Calculated properties

Within PBEsol, SmNi2B2C [I4/mmm] is found to have a N(E) within ~0.2 eV of E$_F$ of 1.665 states/eV per atom, a degree of spin polarisation around E$_F$ of 79.94 % and a maximum atom-resolved spin moment of 5.238 μB.